Simulation summary

Formula, System, Functional, Remark, Change in standard Gibbs free energy at 25 °C [kJ mol⁻¹]
"the aqueous conversion of [Ti(OH)4(H2O)2]⁻ (octahedral, doublet) to [Ti(OH)4(H2O)]⁻ (trigonal bipyramidal, doublet)", balanced by liquid water, ωB97M-V/SMD//B3LYP-D4 with 12 explicit outer waters and a learned potential's vibrations, not checked against measurements; unsure by about 10 kJ/mol, 8.0
"aqueous conversion of [In(OH)3(H2O)3] (octahedral, singlet) to [In(OH)3(H2O)] (tetrahedral, singlet)", balanced by liquid water, LC-ωPBE-D3(BJ)/SMD//B3LYP-D4 with no outer waters, not checked against measurements, -7.4
"aqueous conversion of [Zn(C3H10N2)(H2O)4]²⁺ (octahedral, singlet, ligand bound by 2 amine N) to [Zn(C3H10N2)(H2O)2]²⁺ (tetrahedral, singlet, ligand bound by 2 amine N)", "balanced by liquid water; ligand, in any protonation state: 1,3-diaminopropane", PBE0-D3(BJ)/SMD//B3LYP-D4 with no outer waters, not checked against measurements, -0.2
"aqueous conversion of [TiF2(H2O)4]²⁺ (octahedral, singlet) to [TiF2(H2O)5]²⁺ (pentagonal bipyramidal, singlet)", balanced by liquid water, LC-ωPBE-D3(BJ)/SMD//B3LYP-D4 with no outer waters, not checked against measurements, 32.6
"aqueous conversion of [Hg(C3H4N2)(OH)(H2O)]⁺ (T-shaped, singlet, ligand bound by 1 ring N, protonated at ring N) to [Hg(C3H4N2)(OH)]⁺ (linear, singlet, ligand bound by 1 ring N, protonated at ring N)", "balanced by liquid water; ligand, in any protonation state: pyrazole", r2SCAN-D4/SMD//B3LYP-D4 with no outer waters, not checked against measurements, -1.8
"aqueous conversion of [AgCl(H2O)3] (tetrahedral, singlet) to [AgCl(H2O)] (linear, singlet)", balanced by liquid water, ωB97M-V/SMD//B3LYP-D4 with 12 explicit outer waters and a learned potential's vibrations, not checked against measurements; unsure by about 10 kJ/mol, 22.0
"aqueous conversion of [Zn(C6H5O7)(H2O)3]⁻ (octahedral, singlet, ligand bound by 1 alcohol OH and 2 carboxyl O, protonated at coordinated alcohol O) to [Zn(C6H5O7)(H2O)4]⁻ (octahedral, singlet, ligand bound by 1 alcohol OH and 1 carboxyl O, protonated at coordinated alcohol O)", "balanced by liquid water; ligand, in any protonation state: citrate", r2SCAN-D4/SMD//B3LYP-D4 with no outer waters, not checked against measurements, 17.0
"aqueous conversion of [Fe(C2H3O2)(H2O)5]⁺ (octahedral, quintet, ligand bound by 1 carboxyl O) to [Fe(C2H3O2)(H2O)4]⁺ (octahedral, quintet, ligand bound by 2 carboxyl O)", "balanced by liquid water; ligand, in any protonation state: acetate", r2SCAN-D4/SMD//B3LYP-D4 with no outer waters, not checked against measurements, 2.2
"aqueous conversion of [CoCl(OH)(H2O)3] (trigonal bipyramidal, quartet) to [CoCl(OH)(H2O)4] (octahedral, quartet)", balanced by liquid water, ωB97M-V/SMD//B3LYP-D4 with 12 explicit outer waters and a learned potential's vibrations, not checked against measurements; unsure by about 10 kJ/mol, 0.0
"the aqueous conversion of [Ga(C2H7NO)(H2O)4]³⁺ (octahedral, singlet, ligand bound by 1 alcohol OH and 1 amine N, protonated at coordinated alcohol O) to [Ga(C2H8NO)(OH)(H2O)4]³⁺ (octahedral, singlet, ligand bound by 1 alcohol OH, protonated at amine N and coordinated alcohol O)", "balanced by liquid water; ligand, in any protonation state: ethanolamine", LC-ωPBE-D3(BJ)/SMD//B3LYP-D4 with no outer waters, not checked against measurements, 9.8
"the aqueous conversion of [Cu(C3H2O4)2(H2O)]³⁻ (T-shaped, singlet, ligand bound by 2 carboxyl O) to [Cu(C3H2O4)2(H2O)]³⁻ (tetrahedral, singlet, ligand bound by 3 carboxyl O)", "ligand, in any protonation state: malonate", ωB97M-V/SMD//B3LYP-D4 with 12 explicit outer waters and a learned potential's vibrations, not checked against measurements; unsure by about 10 kJ/mol, 28.0
"aqueous conversion of [Hf(O2)(OH)3(H2O)2]⁻ (distorted pentagonal bipyramidal, singlet, ligand bound by 2 O) to [Hf(HO2)(OH)4(H2O)]⁻ (octahedral, singlet, ligand bound by 1 O, protonated at O)", "balanced by liquid water; ligand, in any protonation state: peroxide", LC-ωPBE-D3(BJ)/SMD//B3LYP-D4 with no outer waters, not checked against measurements, 2.0
"aqueous conversion of [WO2(O2)(OH)]⁻ (roughly trigonal bipyramidal, singlet, ligand bound by 2 O) to [WO(O2)(OH)3]⁻ (pentagonal pyramidal, singlet, ligand bound by 2 O)", "balanced by liquid water; ligand, in any protonation state: peroxide", PBE0-D3(BJ)/SMD//B3LYP-D4 with no outer waters, not checked against measurements, 31.0
"aqueous conversion of [WO2(C2H5O2)(OH)(H2O)] (distorted octahedral, singlet, ligand bound by 1 alcohol O and 1 alcohol OH, protonated at coordinated alcohol O) to [WO2(C2H5O2)(OH)] (trigonal bipyramidal, singlet, ligand bound by 1 alcohol O and 1 alcohol OH, protonated at coordinated alcohol O)", "balanced by liquid water; ligand, in any protonation state: ethylene glycol", ωB97M-V/SMD//B3LYP-D4 with no outer waters, not checked against measurements, 9.1
"the aqueous conversion of [Sn(C2H6O7P2)(H2O)3] (roughly square pyramidal, singlet, ligand bound by 2 phosphoryl O, protonated at alcohol O and phosphoryl O ×2) to [Sn(C2H6O7P2)(H2O)] (seesaw, singlet, ligand bound by 1 alcohol OH and 2 phosphoryl O, protonated at coordinated alcohol O and phosphoryl O ×2)", "balanced by liquid water; ligand, in any protonation state: 1-hydroxyethane-1,1-diphosphonate", PBE0-D3(BJ)/SMD//B3LYP-D4 with no outer waters, not checked against measurements, -9.8
"the aqueous conversion of [TiOCl2(OH)(H2O)2]⁻ (distorted octahedral, singlet) to [TiOCl2(OH)]⁻ (tetrahedral, singlet)", balanced by liquid water, r2SCAN-D4/SMD//B3LYP-D4 with no outer waters, not checked against measurements, -10.4
"the aqueous conversion of [MoO2(C3H2O4)(OH)(H2O)]⁻ (distorted octahedral, singlet, ligand bound by 2 carboxyl O) to [MoO2(C3H2O4)(OH)]⁻ (trigonal bipyramidal, singlet, ligand bound by 2 carboxyl O)", "balanced by liquid water; ligand, in any protonation state: malonate", LC-ωPBE-D3(BJ)/SMD//B3LYP-D4 with no outer waters, not checked against measurements, -0.5
"aqueous conversion of [Cu(C6H15NO3)(H2O)]⁺ (roughly tetrahedral, singlet, ligand bound by 2 alcohol OH and 1 amine N, protonated at alcohol O and coordinated alcohol O ×2) to [Cu(C6H15NO3)]⁺ (tetrahedral, singlet, ligand bound by 3 alcohol OH and 1 amine N, protonated at coordinated alcohol O ×3)", "balanced by liquid water; ligand, in any protonation state: triethanolamine", r2SCAN-D4/SMD//B3LYP-D4 with no outer waters, not checked against measurements, 22.4
"aqueous conversion of [Ta(O2)(OH)4(H2O)]⁻ (distorted pentagonal bipyramidal, singlet, ligand bound by 2 O) to [Ta(O2)(OH)4]⁻ (trigonal prismatic, singlet, ligand bound by 2 O)", "balanced by liquid water; ligand, in any protonation state: peroxide", LC-ωPBE-D3(BJ)/SMD//B3LYP-D4 with no outer waters, not checked against measurements, -6.0
"[MoO2Cl2(H2O)2](aq) (distorted O_h, singlet) → [MoO2Cl2(H2O)](aq) (TBP, singlet)", balanced by liquid water, r2SCAN-D4/SMD//B3LYP-D4 with no outer waters, not checked against measurements, 20.5
"aqueous conversion of [HfCl(OH)2(H2O)4]⁺ (pentagonal bipyramidal, singlet) to [HfCl(OH)2(H2O)3]⁺ (octahedral, singlet)", balanced by liquid water, r2SCAN-D4/SMD//B3LYP-D4 with no outer waters, not checked against measurements, -9.1
"aqueous conversion of [Pb(C6H5N3)(H2O)4]²⁺ (square pyramidal, singlet, ligand bound by 1 ring N, protonated at ring N) to [Pb(C6H5N3)(H2O)5]²⁺ (octahedral, singlet, ligand bound by 1 ring N, protonated at ring N)", "balanced by liquid water; ligand, in any protonation state: benzotriazole", ωB97M-V/SMD//B3LYP-D4 with 12 explicit outer waters and a learned potential's vibrations, not checked against measurements; unsure by about 10 kJ/mol, 11.0
"aqueous conversion of [Fe(C2H4NO2)(OH)(H2O)3]⁺ (octahedral, sextet, ligand bound by 1 amine N and 1 carboxyl O) to [Fe(C2H5NO2)(OH)2(H2O)3]⁺ (octahedral, sextet, ligand bound by 1 carboxyl O, protonated at amine N)", "balanced by liquid water; ligand, in any protonation state: glycinate", ωB97M-V/SMD//B3LYP-D4 with 12 explicit outer waters and a learned potential's vibrations, not checked against measurements; unsure by about 10 kJ/mol, 22.0
"aqueous conversion of [In(C3H4N2)2(H2O)4]³⁺ (octahedral, singlet, ligand bound by 2 ring N, protonated at ring N ×2) to [In(C3H4N2)2(H2O)5]³⁺ (pentagonal bipyramidal, singlet, ligand bound by 2 ring N, protonated at ring N ×2)", "balanced by liquid water; ligand, in any protonation state: imidazole", r2SCAN-D4/SMD//B3LYP-D4 with no outer waters, not checked against measurements, 7.4
"aqueous conversion of [Ce(C6H4O2)(OH)(H2O)4] (distorted pentagonal bipyramidal, doublet, ligand bound by 2 phenolic O) to [Ce(C6H4O2)(OH)(H2O)3] (trigonal prismatic, doublet, ligand bound by 2 phenolic O)", "balanced by liquid water; ligand, in any protonation state: catecholate", PBE0-D3(BJ)/SMD//B3LYP-D4 with no outer waters, not checked against measurements, -7.1
"aqueous conversion of [Ca(NH2OH)(H2O)7]²⁺ (square antiprismatic, singlet, ligand bound by 1 O on N, protonated at amine N) to [Ca(NH2OH)(H2O)6]²⁺ (capped trigonal prismatic, singlet, ligand bound by 1 O on N, protonated at amine N)", "balanced by liquid water; ligand, in any protonation state: hydroxylamine", LC-ωPBE-D3(BJ)/SMD//B3LYP-D4 with no outer waters, not checked against measurements, -7.9
"the aqueous conversion of [Sr(H3SiO4)(H2O)6]⁺ (distorted dodecahedral, singlet, ligand bound by 1 O and 1 OH, protonated at O ×2 and coordinated O) to [Sr(H3SiO4)(H2O)7]⁺ (dodecahedral, singlet, ligand bound by 1 O, protonated at O ×3)", "balanced by liquid water; ligand, in any protonation state: silicate", ωB97M-V/SMD//B3LYP-D4 with no outer waters, not checked against measurements, 4.6
"aqueous conversion of [CoCl(H2O)5]²⁺ (octahedral, singlet) to [CoCl(H2O)5]²⁺ (octahedral, quintet)", -, PBE0-D3(BJ)/SMD//B3LYP-D4 with no outer waters, not checked against measurements, -6.9
"aqueous conversion of [MoF3(OH)2(H2O)]⁻ (distorted octahedral, triplet) to [MoOF3(H2O)2]⁻ (octahedral, singlet)", balanced by liquid water, PBE0-D3(BJ)/SMD//B3LYP-D4 with no outer waters, not checked against measurements, 64.4
"the aqueous conversion of [Ga(C2H4NO2)(H2O)4]²⁺ (octahedral, singlet, ligand bound by 1 amine N and 1 carboxyl O) to [Ga(C2H5NO2)(OH)(H2O)3]²⁺ (octahedral, singlet, ligand bound by 1 amine N and 1 carboxyl O, protonated at carboxyl O)", "balanced by liquid water; ligand, in any protonation state: glycinate", LC-ωPBE-D3(BJ)/SMD//B3LYP-D4 with no outer waters, not checked against measurements, 22.9
"aqueous conversion of [ZnBr(H2O)5]⁺ (octahedral, singlet) to [ZnBr(H2O)3]⁺ (tetrahedral, singlet)", balanced by liquid water, ωB97M-V/SMD//B3LYP-D4 with no outer waters, not checked against measurements, 1.5
"the aqueous conversion of [Co(C4H4O5)(H2O)3] (octahedral, quartet, ligand bound by 1 alcohol OH and 2 carboxyl O, protonated at coordinated alcohol O) to [Co(C4H4O5)(H2O)5] (octahedral, quartet, ligand bound by 1 carboxyl O, protonated at alcohol O)", "balanced by liquid water; ligand, in any protonation state: L-malate", PBE0-D3(BJ)/SMD//B3LYP-D4 with no outer waters, not checked against measurements, 10.1